formula; space group; theory; result
Y₂GaAlP₄; #8; GGA-PBEsol; "density 3.288 g/cm³; mean distance to the nearest neighbour 2.447 Å; lattice constant a 15.56 Å; lattice constant b 4.089 Å; lattice constant c 7.074 Å; β of the conventional cell 116.6 °"
As₂AlNP₂; #156; GGA-PBEsol; "density 3.586 g/cm³; mean distance to the nearest neighbour 2.255 Å; lattice constant a 3.597 Å; lattice constant c 10.45 Å; mean distance from the As site to its first shell of neighbours 2.221 Å"
ZrVC₂; #166; r²SCAN; "density 6.335 g/cm³; mean distance to the nearest neighbour 2.181 Å; lattice constant a 3.138 Å; lattice constant c 15.32 Å; mean distance from the V site to its 6 nearest neighbours 2.142 Å"
NaTi₃Se₆; #164; PBE+D3(BJ); "density 5.209 g/cm³; mean distance to the nearest neighbour 2.585 Å; lattice constant a 3.536 Å; lattice constant c 18.85 Å; mean distance from the Na site to its 6 nearest neighbours 2.881 Å"